Simulation summary

sodium titanium arsenide (Na8TiAs4) [Fd-3m] was studied in DFT (r2SCAN), where its d_NN(Ti–As) equals 2.50 Å, its d_NN(Na–Ti) equals 2.97 Å and its d_NN(Na–As) equals 3.00 Å.
magnesium platinum germanide (Mg2PtGe2) [C2/m] was studied in DFT (r2SCAN), where its ratio of absorption cross-section to particle volume for a small sphere suspended in water at wavelengths of 400 to 700 nm equals 13 μm²/μm³ and its ratio of absorption cross-section to particle volume for a small sphere suspended in water at wavelengths of 700 to 1350 nm equals 7.1 μm²/μm³.
thallium hexafluoroantimonate (TlSbF6) [R-3m] was studied in DFT (r2SCAN), where its average volume of thallium atoms by Bader partitioning equals 28.8 Å^3, its average volume of antimony atoms by Bader partitioning equals 8.2 Å^3 and its average volume of fluorine atoms by Bader partitioning equals 16.2 Å^3.
intermetallic Zr2TaRu [Imm2] was studied in DFT (r2SCAN), where its reflectivity at 450 nm equals 56 %, its reflectivity at 550 nm equals 61 %, its reflectivity at 633 nm equals 61 % and its reflectivity at 650 nm equals 60 %.
intermetallic La8RhIr5 [I-4] was studied in DFT (r2SCAN), where its second-order elastic constant C11 equals 109 GPa, its second-order elastic constant C12 equals 50.1 GPa, its second-order elastic constant C13 equals 50.7 GPa, its second-order elastic constant C33 equals 111 GPa, its second-order elastic constant C44 equals 14.2 GPa and its second-order elastic constant C66 equals 13.5 GPa.
yttrium oxytungstate (Y2WO6) [P212121] was studied in DFT (r2SCAN), where its calculated smallest direct gap equals 3.77 eV and its calculated SOC-corrected band gap equals 3.68 eV.
Within r2SCAN+rVV10, Ba8P3NCl4 [R-3m] is found to have an ab-plane effective electron mass of 0.57 m0 and an electron effective mass along c of 0.55 m0.
europium chromium oxide (Eu5Cr2O12) [C2/m] was studied in DFT (r2SCAN), where its formation energy equals -2.82 eV/atom.